DFT results

ScPtCu2 [Pmmn] / r2SCAN meta-GGA / interband ε2 (0.5 eV): 34 / interband ε2 (0.75 eV): 32 / interband ε2 (1 eV): 33 / interband ε2 (1.25 eV): 19 / interband ε2 (1.5 eV): 15 / interband ε2 (2 eV): 18